{"compound": "HfSiO4", "space_group": "I41/amd", "system": "P on Si's site next to Si on Hf's site, charge 0, spin 1/2, about C1 symmetry, nucleus: O with 1 Si at 1.62 Å and 1 Hf at 2.18 Å, 2.3 Å from the atom with the most spin", "method": "r²SCAN on HSE06 geometries", "remark": "in a test radical the isotropic part was over 25% off the all-electron value", "isotropic hyperfine interaction with the oxygen-17 nucleus [MHz]": -119, "uniaxial hyperfine constant b of the oxygen-17 nucleus (A∥ = a + 2b) [MHz]": -9.08}
{"compound": "HZO", "space_group": "Pc", "system": "defect pair of hafnium-site tantalum and oxygen-site nitrogen, polar orthorhombic phase, Hf and Zr in alternate (001) planes, charge -1, spin 1/2, on the O site with 2 Hf and 2 Zr at a mean 2.19 Å, about C1 symmetry, nucleus: O with 1 Hf at 2.01 Å, 1 Ta at 2.14 Å and 1 Zr at 2.15 Å, 2.14 Å from the atom with the most spin", "method": "DD-PBE0 on HSE06 geometries", "isotropic hyperfine interaction with the oxygen-17 nucleus [MHz]": -0.06, "uniaxial hyperfine constant b of the oxygen-17 nucleus (A∥ = a + 2b) [MHz]": -3.09, "nuclear quadrupole coupling constant of ¹⁷O [MHz]": 2.13, "∫(ρ↑ − ρ↓) dV over the atom's Voronoi cell [electrons]": 0.039}
{"compound": "zircon-type ZrSiO₄", "system": "defect pair of zirconium-site lanthanum and zirconium-site lanthanum, charge -1, spin 1/2, about Cs symmetry, nucleus: O with 1 Si at 1.62 Å and 2 La at 2.39 to 2.41 Å, with the most spin", "method": "PBEsol on HSE06 geometries", "isotropic hyperfine interaction with the oxygen-17 nucleus [MHz]": -10.8, "uniaxial hyperfine constant b of the oxygen-17 nucleus (A∥ = a + 2b) [MHz]": -39.3, "nuclear quadrupole coupling constant of ¹⁷O [MHz]": -3.83, "∫(ρ↑ − ρ↓) dV over the atom's Voronoi cell [electrons]": 0.255}
{"compound": "beta-gallium(III) oxide", "system": "defect pair of gallium-site titanium and oxygen-site carbon, charge 0, spin 1/2, on the Ga site with 6 O at a mean 2.00 Å and the O site with 3 Ga at a mean 1.87 Å, about Cs symmetry, nucleus: O with 2 Ga at 1.85 to 2.00 Å and 1 Ti at 1.92 Å, 2.89 Å from the atom with the most spin, mean of 2 alike", "method": "HSE", "remark": "this charge is never the stable one", "isotropic hyperfine interaction with the oxygen-17 nucleus [MHz]": -1.45, "uniaxial hyperfine constant b of the oxygen-17 nucleus (A∥ = a + 2b) [MHz]": -3.44, "∫(ρ↑ − ρ↓) dV over the atom's Voronoi cell [electrons]": 0.019, "atomic p spin population ρp (PAW sphere) [electrons]": 0.014}
{"compound": "monoclinic zirconium dioxide", "system": "defect pair of the hydrogen interstitial and zirconium-site niobium, charge -1, spin 1/2, about C1 symmetry, nucleus: O with 2 Zr at 2.02 to 2.10 Å, 1 Nb at 2.10 Å and 1 H at 2.13 Å, 2.1 Å from the atom with the most spin", "method": "DD-PBE0 on HSE06 geometries", "isotropic hyperfine interaction with the oxygen-17 nucleus [MHz]": 2.91, "uniaxial hyperfine constant b of the oxygen-17 nucleus (A∥ = a + 2b) [MHz]": -3.70, "nuclear quadrupole coupling constant of ¹⁷O [MHz]": -1.97, "∫(ρ↑ − ρ↓) dV over the atom's Voronoi cell [electrons]": 0.033}
{"compound": "rutile TiO2", "space_group": "P42/mnm", "system": "Al on Ti's site next to Mg on Ti's site, charge 0, spin 1/2, about C1 symmetry, nucleus: O with 3 Ti at 1.92 to 2.03 Å, 2.98 Å from the atom with the most spin", "method": "DD-PBE0 on HSE06 geometries", "remark": "a lower, rearranged state exists", "isotropic hyperfine interaction with the oxygen-17 nucleus [MHz]": -4.06, "uniaxial hyperfine constant b of the oxygen-17 nucleus (A∥ = a + 2b) [MHz]": -6.26, "nuclear quadrupole coupling constant of ¹⁷O [MHz]": 1.63, "∫(ρ↑ − ρ↓) dV over the atom's Voronoi cell [electrons]": 0.036}
{"compound": "zinc(II) oxide", "system": "zinc-site manganese, charge 0, spin 5/2, about C3v symmetry, nucleus: O with 3 Zn at 1.96 to 1.97 Å and 1 Mn at 2.04 Å, 2.04 Å from the atom with the most spin", "method": "HSE", "isotropic hyperfine interaction with the oxygen-17 nucleus [MHz]": -6.63, "uniaxial hyperfine constant b of the oxygen-17 nucleus (A∥ = a + 2b) [MHz]": -0.62, "nuclear quadrupole coupling constant of ¹⁷O [MHz]": 1.45, "EFG asymmetry (Vxx − Vyy)/Vzz": 0.00, "∫(ρ↑ − ρ↓) dV over the atom's Voronoi cell [electrons]": 0.075, "site-projected net spin of s character (PAW sphere) [electrons]": 0.004}
{"compound": "monoclinic HfO2", "space_group": "P21/c", "system": "Os on Hf's site, charge -3, spin 1/2, about C1 symmetry, nucleus: O with 1 Os at 2.01 Å and 3 Hf at 2.07 to 2.22 Å, 2.01 Å from the atom with the most spin", "method": "DD-PBE0 on HSE06 geometries", "remark": "this charge is never the stable one", "isotropic hyperfine interaction with the oxygen-17 nucleus [MHz]": 0.30, "uniaxial hyperfine constant b of the oxygen-17 nucleus (A∥ = a + 2b) [MHz]": -7.39, "∫(ρ↑ − ρ↓) dV over the atom's Voronoi cell [electrons]": 0.059}
{"compound": "α-aluminum oxide", "system": "aluminum-site iridium, charge +1, spin 1/2, about C3 symmetry, nucleus: O with 4 Al at 1.85 to 1.97 Å, 4.38 Å from the atom with the most spin, mean of 3 alike", "method": "PBEsol on HSE06 geometries", "isotropic hyperfine interaction with the oxygen-17 nucleus [MHz]": -1.58, "uniaxial hyperfine constant b of the oxygen-17 nucleus (A∥ = a + 2b) [MHz]": -0.76, "nuclear quadrupole coupling constant of ¹⁷O [MHz]": 2.21, "∫(ρ↑ − ρ↓) dV over the atom's Voronoi cell [electrons]": 0.004}
{"compound": "bixbyite yttria", "system": "defect pair of the yttrium vacancy and yttrium-site hafnium, charge -1, spin 1/2, on the Y site with 6 O at a mean 2.28 Å and the Y site with 6 O at a mean 2.28 Å, about C1 symmetry, nucleus: O with 3 Y at 2.28 to 2.40 Å, with the most spin", "method": "PBEsol on HSE06 geometries", "remark": "this charge is never the stable one", "isotropic hyperfine interaction with the oxygen-17 nucleus [MHz]": -19.8, "uniaxial hyperfine constant b of the oxygen-17 nucleus (A∥ = a + 2b) [MHz]": -87.0, "nuclear quadrupole coupling constant of ¹⁷O [MHz]": -10.5, "∫(ρ↑ − ρ↓) dV over the atom's Voronoi cell [electrons]": 0.617}
{"compound": "rutile stannic oxide", "system": "defect pair of oxygen-site fluorine and tin-site aluminum, charge +1, spin 1/2, about Cs symmetry, nucleus: O with 1 Al at 2.04 Å and 2 Sn at 2.24 Å, with the most spin", "method": "r²SCAN on HSE06 geometries", "remark": "in a test radical the isotropic part was over 25% off the all-electron value", "isotropic hyperfine interaction with the oxygen-17 nucleus [MHz]": -86.0, "uniaxial hyperfine constant b of the oxygen-17 nucleus (A∥ = a + 2b) [MHz]": -105}
{"compound": "tetragonal germania", "system": "germanium-site copper, charge -2, spin 1/2, about C2h symmetry, nucleus: O with 2 Ge at 1.79 Å and 1 Cu at 2.05 Å, 2.05 Å from the atom with the most spin, mean of 2 alike", "method": "r²SCAN on HSE06 geometries", "remark": "in a test radical the isotropic part was over 25% off the all-electron value", "isotropic hyperfine interaction with the oxygen-17 nucleus [MHz]": 2.92, "uniaxial hyperfine constant b of the oxygen-17 nucleus (A∥ = a + 2b) [MHz]": -2.83}
{"compound": "antiferrodistortive STO", "system": "titanium-site vanadium, charge 0, spin 1/2, about C1 symmetry, nucleus: O with 1 V at 1.94 Å, 1 Ti at 1.95 Å and 2 Sr at 2.64 to 2.67 Å, 1.94 Å from the atom with the most spin", "method": "DD-PBE0 on HSE06 geometries", "remark": "some of the distortion may be the host's own", "isotropic hyperfine interaction with the oxygen-17 nucleus [MHz]": 2.60, "uniaxial hyperfine constant b of the oxygen-17 nucleus (A∥ = a + 2b) [MHz]": -4.45, "nuclear quadrupole coupling constant of ¹⁷O [MHz]": -2.15, "∫(ρ↑ − ρ↓) dV over the atom's Voronoi cell [electrons]": 0.022}
{"compound": "disilicon dinitride oxide", "space_group": "Cmc2₁", "system": "defect pair of an oxygen antisite on the nitrogen site and silicon-site aluminum, charge -1, spin 1/2, about C1 symmetry, nucleus: O with 2 Si at 1.62 to 1.63 Å, 1.62 Å from the atom with the most spin", "method": "DD-PBE0 on HSE06 geometries", "remark": "this charge is never the stable one", "isotropic hyperfine interaction with the oxygen-17 nucleus [MHz]": -40.2, "uniaxial hyperfine constant b of the oxygen-17 nucleus (A∥ = a + 2b) [MHz]": -14.2, "nuclear quadrupole coupling constant of ¹⁷O [MHz]": -4.58, "∫(ρ↑ − ρ↓) dV over the atom's Voronoi cell [electrons]": 0.086}
{"compound": "magnesia", "system": "defect pair of magnesium-site lithium and magnesium-site lithium, charge 0, spin 1, about D2h symmetry, nucleus: O with 6 Mg at 2.10 to 2.17 Å, 2.77 Å from the atom with the most spin, mean of 2 alike", "method": "DD-PBE0 on HSE06 geometries", "remark": "HSE06, which gave the structure, may spread the hole too far", "isotropic hyperfine interaction with the oxygen-17 nucleus [MHz]": -7.52, "uniaxial hyperfine constant b of the oxygen-17 nucleus (A∥ = a + 2b) [MHz]": -8.45, "nuclear quadrupole coupling constant of ¹⁷O [MHz]": -2.12, "∫(ρ↑ − ρ↓) dV over the atom's Voronoi cell [electrons]": 0.097}
{"compound": "low quartz (silicon dioxide)", "system": "defect pair of silicon-site hafnium and silicon-site arsenic, charge 0, spin 1/2, about C1 symmetry, nucleus: O with 1 As at 1.72 Å and 1 Hf at 1.97 Å, 1.72 Å from the atom with the most spin", "method": "DD-PBE0 on HSE06 geometries", "remark": "this charge is never the stable one", "isotropic hyperfine interaction with the oxygen-17 nucleus [MHz]": -5.38, "uniaxial hyperfine constant b of the oxygen-17 nucleus (A∥ = a + 2b) [MHz]": -5.04, "nuclear quadrupole coupling constant of ¹⁷O [MHz]": -6.70, "∫(ρ↑ − ρ↓) dV over the atom's Voronoi cell [electrons]": 0.022}
{"compound": "hexagonal La2O3", "space_group": "P-3m1", "system": "Cr on La's site, charge -1, spin 2, about C1 symmetry, nucleus: O with 1 Cr at 2.05 Å and 3 La at 2.36 to 2.38 Å, 2.05 Å from the atom with the most spin", "method": "HSE", "isotropic hyperfine interaction with the oxygen-17 nucleus [MHz]": 1.36, "uniaxial hyperfine constant b of the oxygen-17 nucleus (A∥ = a + 2b) [MHz]": 0.93, "nuclear quadrupole coupling constant of ¹⁷O [MHz]": -1.88, "EFG asymmetry (Vxx − Vyy)/Vzz": 0.34, "∫(ρ↑ − ρ↓) dV over the atom's Voronoi cell [electrons]": 0.032, "site-projected net spin of s character (PAW sphere) [electrons]": -0.001}
{"compound": "cubic diamond (carbon)", "system": "defect pair of substitutional oxygen and substitutional aluminum, charge 0, spin 1/2, about Cs symmetry, nucleus: O with 2 C at 1.45 Å and 1 Al at 1.71 Å, part of the defect, 2.09 Å from the atom with the most spin", "method": "HSE", "isotropic hyperfine interaction with the oxygen-17 nucleus [MHz]": -179, "uniaxial hyperfine constant b of the oxygen-17 nucleus (A∥ = a + 2b) [MHz]": -13.0, "nuclear quadrupole coupling constant of ¹⁷O [MHz]": -11.0, "EFG asymmetry (Vxx − Vyy)/Vzz": 0.77, "∫(ρ↑ − ρ↓) dV over the atom's Voronoi cell [electrons]": 0.090, "site-projected net spin of s character (PAW sphere) [electrons]": 0.018}